Calculated properties

Task: estimate the r2SCAN meta-GGA result for Co3 Ni2 Rh1 (P3m1).
Answer: density of states N(E) averaged over approximately EF ± 0.2 eV 0.969 states/eV per atom, degree of spin polarisation around EF -69.77 % and highest spin magnetic moment among all atomic sites 1.995 Bohr magnetons

Q: What does DFT (PBEsol) give for Co6 Fe1 Hf2 (C2/m)?
A: The density of states N(E) averaged over approximately EF ± 0.2 eV is 1.349 states/eV per atom, the degree of spin polarisation around EF is -50.95 % and the highest spin magnetic moment among all atomic sites is 1.888 Bohr magnetons.

Q: What does HSE06 hybrid DFT give for Ag2 Te3 (Immm)?
A: The density of states N(E) averaged over approximately EF ± 0.2 eV is 0.214 states/eV per atom.

Q: What does DFT-LDA give for Ni2 Pt1 Si4 (R-3m)?
A: The density of states N(E) averaged over approximately EF ± 0.2 eV is 0.268 states/eV per atom.

Q: What does LAK give for Ni1 Ru3 (Pmm2) (under biaxial strain of +1.5% in the (001) plane)?
A: The density of states N(E) averaged over approximately EF ± 0.2 eV is 1.051 states/eV per atom, the mean carrier speed at the Fermi energy is 3.495 10⁵ m/s, the energy relative to the unstrained structure is 9.029 meV per atom and the avg. in-plane stress (+ = tension) is 7.199 GPa.

Q: What does r2SCAN meta-GGA give for Cr3 Fe5 (Cmmm) (+2% biaxial strain in (001), no Poisson relaxation) (remark: doubtful)?
A: The density of states N(E) averaged over approximately EF ± 0.2 eV is 0.816 states/eV per atom, the degree of spin polarisation around EF is -35.98 % and the highest spin magnetic moment among all atomic sites is 2.766 Bohr magnetons.

Task: estimate the TM result for Au2 La1 Li2 (I4/mmm) (under biaxial strain of -1.6% in the (001) plane).
Answer: density of states N(E) averaged over approximately EF ± 0.2 eV 0.472 states/eV per atom, energy relative to the unstrained structure 3.180 meV per atom and avg. in-plane stress (+ = tension) -1.475 GPa

Task: estimate the HISS result for Au1 Ta2 (C2/m).
Answer: density of states N(E) averaged over approximately EF ± 0.2 eV 0.527 states/eV per atom

Task: estimate the DFT-LDA result for Ca1 Cu2 O4 Zn1 (Pmmm).
Answer: density of states N(E) averaged over approximately EF ± 0.2 eV 0.444 states/eV per atom

Q: What does DFT (PBEsol) give for Ba2 Ir1 O4 (I4/mmm) (+2% biaxial strain in (001), no Poisson relaxation)?
A: The density of states N(E) averaged over approximately EF ± 0.2 eV is 0.583 states/eV per atom, the energy relative to the unstrained structure is 11.52 meV per atom and the avg. in-plane stress (+ = tension) is 6.121 GPa.

Task: estimate the HSE06 hybrid DFT result for Ca1 Se2 Te1 (P4mm) (fixed BaTeSe2 cell) (remark: doubtful: the k-mesh, or the interpolation on it, may be too coarse).
Answer: density of states N(E) averaged over approximately EF ± 0.2 eV 0.077 states/eV per atom

Q: What does DFT-LDA give for γ′-Pt3Al (under biaxial strain of -2% in the (111) plane)?
A: The density of states N(E) averaged over approximately EF ± 0.2 eV is 0.644 states/eV per atom and the mean carrier speed at the Fermi energy is 3.906 10⁵ m/s.